GaEt3 adsorbed on bare α-quartz SiO2(0001), closed by siloxane bridges, 0.70 intact molecules per nm² | r²SCAN+rVV10 | adsorbate net charge from Bader analysis: 0.01 e | vacuum energy level shift on adsorption: 0.07 eV
zinc-blende GaAs, P_{Ga}, charge 0, atom: As with 3 Ga at 2.42 Å, 2.2 Å from the defect | HSE06 ΔSCF on r²SCAN geometries (remark: such values missed their lab check; metastable, as the same atoms form a lower defect; one k-point can split like atoms by about 0.3 eV) | binding-energy shift of the As 3d photoemission peak from its position in the defect-free material: -0.72 eV
Ru atom inserted into amorphous Y2Si2O7, q = +4 e, Fermi level in mid-gap, arithmetic mean over the global-minimum sites of the cells | PBEsol on r²SCAN geometries (remark: not checked against measurements; a learned potential made the glass) | E_sol (ref. bulk Ru): 6.07 eV | incorporation energy relative to an isolated Ru atom: -1.70 eV
O interstitial in amorphous In-Zn-O (In:Zn = 2:1), peroxide dumbbell when relaxed at charge 0, O–In 2.07/2.37 Å at one end, O–Zn 2.02 Å and O–In 2.26/2.28 Å at the other | DFT-r2SCAN (remark: a learned potential made the glass; not checked against measurements, and a related check on crystals missed; a single hole may be bound too weakly; one site in one model; includes a lasting rearrangement of the glass) | effective correlation energy U_eff: 0.29 eV
bare TiN(100), reaction Mo(NMe2)4 → C8H23MoN4* + H* (by C-H scission, on the surface's metal atoms; Mo(NMe2)4 = tetrakis(dimethylamido)molybdenum) at a full inhibitor layer of bis(dimethylamino)dimethylsilane (bound by SiMe2(NMe2)2 → SiC4H12N* + C2H6N*; 1.1 per nm²), less one molecule per cell,, 1.78 nm² cell, gas at 10 Pa | transition-state theory on optB88-vdW//r²SCAN+rVV10 (remark: not checked against measurements; with estimated vibrations) | log10(r_net / s⁻¹) per site at 150 °C, competing reactions neglected: -13.9 | log10(r_net / s⁻¹) per site at 250 °C, competing reactions neglected: -8.7 | log10(r_net / s⁻¹) per site at 350 °C, competing reactions neglected: -5.2
gas-phase reaction In(OiPr) → InH + Me2CO | CCSD(T)//ωB97M-V (remark: not checked against measurements; the saddle lies below the separated products) | Δ‡H at 298 K (one step): 122.3 kJ/mol
a-InGaZnO4, In atom (bonded to 6 O at 2.09 to 2.34 Å), pristine structure from quench run 6 | r²SCAN with semicore states (remark: such values missed their lab check, which had only other elements; a learned potential made the glass) | quadrupole coupling constant C_Q of ¹¹⁵In: -191 MHz
the reaction Mo(PhMe)2(g) + 28 N2O(g) → Mo(s) + 14 CO2(g) + 8 H2(g) + 28 N2(g) | rev-vdW-DF2 (remark: this method missed its lab check, putting depositions too far uphill) | reaction energy without zero-point or thermal corrections: -63.01 eV | free energy of reaction, ΔGr, at 200 °C and a partial pressure of 1 bar for each gas: -79.80 eV | free energy of reaction, ΔGr, at 300 °C and a partial pressure of 1 bar for each gas: -82.76 eV | free energy of reaction, ΔGr, at 400 °C and a partial pressure of 1 bar for each gas: -85.78 eV
a-AlOF, ligand transfer F* + Si(CH3)4 → CH3* + SiF(CH3)3, which hands CH3 to a top Al atom (originally bonded to 4 F and 2 O), A = 1.39 nm² per surface cell | HSE06-D3(BJ)//r²SCAN+rVV10 (remark: r2SCAN+rVV10 missed its lab check on barriers; one site of one small amorphous model; the starting site has a lower form) | reaction barrier with respect to the adsorbed reactant: 2.11 eV | transition-state energy vs. reactants at infinite separation: 1.42 eV | activation energy of the reverse reaction, measured from the adsorbed products: 1.01 eV | overall energy barrier, desorption included (largest energy rise from any state to any later state): 2.11 eV
gaseous AlCl2(Me-amd), name: dichloro(N,N'-dimethylacetamidinato)aluminium | r²SCAN-D4//ωB97X-D3(BJ) (remark: not checked against measurements; the ion is at best metastable; a dipole-bound anion wouldn't show in this basis) | adiabatic electron affinity EA_ad: 0.03 eV
gaseous AlC8ClH19N in the saturated vapor over solid Al2(NEt2)2(tBu)2Cl2, molecular crystal, space group P-1, 1 formula unit per primitive cell, hypothetical packing copied from the Ga analogue | r²SCAN-D4//rev-vdW-DF2 (remark: the same calculation in rev-vdW-DF2 missed its lab check on differences between like compounds; melting and decomposition are ignored; this method overstates metal-organics' vapor pressures, on average over tenfold) | mole fraction in the saturated vapor at a total pressure of 1 Torr: 1e-07
scission of CH3C(CH2)CH3* into CH3C(CH)CH3* and H* on γ-TiAl(110) terminated by Al | optB88-vdW//rev-vdW-DF2 (remark: the same calculation in rev-vdW-DF2 missed its lab check) | activation energy from the adsorbed reactant: 0.92 eV | transition-state level on the energy profile, with the gas-phase reactant as zero: 0.34 eV
orthorhombic GeSe, Ru_{Ge} | r²SCAN+rVV10 with HSE06 band edges (remark: a charge may not be stable; such peaks were too low in GaN) | photoluminescence peak energy for radiative recombination of a valence-band hole with the defect in charge state -1: 0.50 eV
beta-Si3N4 [P63/m], B on Si's site next to interstitial H, net spin 1 μB at charge -1 and 0 μB at charge -2, in a metastable form at charge -1 | HISS (remark: it has rearranged away from the named sites; one charge is never the lowest (negative U); the pair isn't bound at some charges; such values missed their lab check) | vertical emission energy for radiative capture of an electron by the defect in charge state -1: 2.88 eV | vertical photoionisation energy for electron release from charge state -2: 4.90 eV | vertical transition energy for radiative hole capture, initial charge state -2: 1.73 eV | vertical optical transition energy for hole ionization at q = -1: 3.74 eV
PF3⁺ + Ir(PF3) + 2e⁻ fragmentation channel of gas-phase Ir(PF3)2 under electron impact | B2GP-PLYP-D3(BJ)//ωB97X-D3(BJ) (remark: not checked against measurements) | thermochemical threshold at 0 K: 12.89 eV
dissociative electron attachment to gas-phase IrO(OH)2 producing IrO(OH)⁻ and OH | r²SCAN-D4//ωB97X-D3(BJ) (remark: not checked against measurements) | thermochemical threshold at 0 K: 1.34 eV
CsCl-type RuAl(110) / CsCl-type RhAl(110) junction, listed bottom to top, strain ≤ 0.1%, close-packed rows parallel | LAK + Landauer transport (remark: the same calculation in r2SCAN missed its lab check on sharp joins of pure metals; an idealized interface) | RA: 2.89 fΩ m² | mean electron reflectivity (incidence from the lower RuAl): 83.6 % | R̄ (incident from the upper RhAl): 44.0 % | areal Landauer conductance: 0.2209 ×10¹⁵ S/m²
decomposition of SiHI3* into SiHI2* and I* over Ni/Si-terminated NiSi(010) (lattice constants ordered b < a < c) | harmonic transition-state theory on optB88-vdW//rev-vdW-DF2 (remark: the same calculation in rev-vdW-DF2 missed its lab check on barriers; a bond is so stretched that an adsorbate may be little more than its pieces; a reactant or product has no intact minimum) | log10(k_rev/s⁻¹) at 300 °C, per site at unit coverages: 11.4
hcp Ru(0001) / C54 TiSi2(001) junction, listed from the bottom up, matched at 3:1 surface cells, strained by up to 1%, close-packed rows parallel, with a the shortest axis and c the longest | r²SCAN + Landauer transport (remark: this method missed its lab check on sharp joins of pure metals; an idealized interface) | RA: 1.65 fΩ m² | average reflection probability R for electrons incident from the lower Ru side: 79.3 % | R̄ (incident from the upper TiSi2): 35.2 % | areal Landauer conductance: 0.3470 ×10¹⁵ S/m²
the gas-phase dissociative ionization e⁻ + SiEt(OMe) → SiEt⁺ + OCH3 + 2 e⁻ | r²SCAN-D4//ωB97X-D3(BJ) (remark: not checked against measurements) | thermochemical threshold at 0 K: 11.30 eV
gaseous trimethoxy(propyl)silane (Si(nPr)(OMe)3), C atom (bonded to 3 H and O; one of 3 alike), isolated gas-phase molecule | r²SCAN+rVV10 | r(C-H): 1.09 Å | r(C-O): 1.42 Å
the reaction Rh(CH2CHCH2)3* → Rh(CH2CHCH2)2(CH2CHCH)* + H* on Rh(111) precovered with 5.7 NH per nm², 1.57 nm² cell | rev-vdW-DF2 (remark: this method missed its lab check on clean surfaces' barriers; the barrier may be too low, as DFT didn't follow the whole path; DFT didn't follow the whole path) | activation energy from the adsorbed reactant: 0.92 eV
breakdown of the acetylacetonate complex Al(CH3CH(CH2)CH3)2(acac) into Al(CH3CH(CH2)CH3)(acac) and CH3CH(CH2)CH3 (all adsorbed) on the aluminum/nickel-terminated (110) face of NiAl, acac: acetylacetonate | r²SCAN+rVV10//rev-vdW-DF2 (remark: this method puts whole depositions too far uphill) | reaction energy relative to isolated adsorbed species, without coadsorbate interactions: -0.15 eV
short-circuited W(110)/Hf0.5Zr0.5O2(001)/W(110) capacitor with a polar Pca2_1 film, 8 cation layers thick, ordered alloy, bcc W strained to match the film, abrupt single-domain model, polarization referenced to cubic fluorite, top interface with all outermost cations replaced by La and 1/2 O removed per outermost cation, polarization pointing away from that interface | RPBE on r²SCAN+rVV10 geometries (remark: not checked against measurements) | out-of-plane internal field E_int in the film (positive if parallel to the polarization): -1.9 MV/cm
a-HfO2 between two TiN(001) contacts, Hf atom (bonded to 7 O at 2.07 to 2.38 Å and 1 N at 2.61 Å; 2.7 Å into the amorphous HfO2 from the electrode's outer plane) in a stack | r²SCAN ΔSCF (remark: atoms' shifts narrowly missed their lab check; one small model of the interface; the stack has a lower, rebuilt form; a final state screened by an electron from the metal, up to 1 eV under the poorly screened one; the oxide's binding energies are probably too high) | Hf 4f chemical shift with respect to HfF4 vapour (solid's binding energy from the Fermi level, vapour's from the vacuum level): -8.01 eV
cubic CoSi (cobalt silicide) [P213, #198], unsupported (100) film with a thickness of 1.1 nm, made, from projections on atom-centered spheres, film 20 atomic layers thick, both surfaces ending in Co/Si and cut 0.87 Å above the next Co/Si layer, ordered adsorption of 5.2 O atoms per nm² on the upper one, current flow at 300 K along the in-plane <100> direction that conducts better | DFT-r2SCAN (remark: magnetic here, unlike the bulk, perhaps spuriously) | fraction of the ballistic conductance carried by layer 6 from the top (Si): 0.4 % | fraction of the ballistic conductance carried by layer 7 from the top (Si): 0.4 % | fraction of the ballistic conductance carried by layer 8 from the top (Co): 8.1 % | fraction of the ballistic conductance carried by layer 9 from the top (Co): 7.8 % | fraction of the ballistic conductance carried by layer 10 from the top (Si): 0.5 % | fraction of the ballistic conductance carried by layer 11 from the top (Si): 0.6 %
gas-phase dissociative electron attachment e⁻ + GaHMeCl → GaMeCl + H⁻ | B2GP-PLYP-D3(BJ)//ωB97X-D3(BJ) (remark: not checked against measurements) | thermochemical threshold at 0 K: 2.73 eV
H-covered Si(001)-2×1, strained by +3.0% in its plane, reaction H* + H* → H2(g) (recombinative desorption; both atoms leave one Si atom) with both atoms from the first of two neighbouring top atoms that aren't dimerised (SiH-H and SiH-H), 2.51 nm² cell | r²SCAN+rVV10 (remark: the saddle may be that of another motion) | ΔZPE‡: -0.06 eV
HBr* + O* -> OH* + Br* step on the W(110) slab | harmonic transition-state theory on rev-vdW-DF2 (remark: this method missed its lab check on barriers; no saddle, as the path falls straight to the products) | log10 of the site-normalized forward rate constant in s⁻¹ at unit coverages, 200 °C: 13.0 | log10 of the site-normalized forward rate constant in s⁻¹ at unit coverages, 300 °C: 12.8 | log10 of the site-normalized forward rate constant in s⁻¹ at unit coverages, 400 °C: 12.6 | log10(k_rev/s⁻¹) at 300 °C, per site at unit coverages: 4.0
sinoite (Si2N2O), F_{O}–H_{i} center, charge -1, spin 1/2, about Cs symmetry, nucleus: N with 3 Si at 1.71 to 1.81 Å, 1.81 Å from the atom with the most spin, mean of 2 alike | DD-PBE0 on HSE06 geometries (remark: this charge is never the stable one) | ¹⁴N isotropic hyperfine coupling constant: 5.23 MHz | dipolar hyperfine coupling T of ¹⁴N (A∥ = A_iso + 2T): 1.11 MHz | ¹⁴N quadrupole coupling constant e²qQ/h: -2.37 MHz | ∫(ρ↑ − ρ↓) dV over the atom's Voronoi cell: 0.026 electrons
amorphous In-Ga oxide (In:Ga = 2:1), O atom (bonded to 2 In and 1 Ga; 3.77 Å from the defect) at an O vacancy holding one H (charge +1; as H on metal; the missing O was bonded to 2 In and 1 Ga; nearest metals Ga at 1.9 Å, In at 2.0 Å, In at 2.1 Å, Ga at 3.4 Å and In at 3.6 Å) | LAK on r²SCAN geometries (remark: such values missed their lab check; a learned potential made the glass) | ¹⁷O QCC (C_Q): 5.34 MHz
the reaction Ir(acac)3(g) + 5 AlH(CH3)2(g) → IrAl(s) + 4 AlH2(CH3)(g) + 3 CH2CCHCCH(g) + 6 CO(g) + 12 H2(g), acac: acetylacetonate | optB88-vdW//rev-vdW-DF2 (remark: this method missed its lab check, putting depositions too far uphill) | reaction energy without zero-point or thermal corrections: 22.49 eV | free energy of reaction, ΔGr, at 200 °C and a partial pressure of 1 bar for each gas: 6.58 eV | free energy of reaction, ΔGr, at 300 °C and a partial pressure of 1 bar for each gas: 3.94 eV | free energy of reaction, ΔGr, at 400 °C and a partial pressure of 1 bar for each gas: 1.30 eV